Calculated properties

Compound  Method  Formation enthalpy [eV atom⁻¹]
stannite SnCdCu₂Te₄  PBEsol  -0.17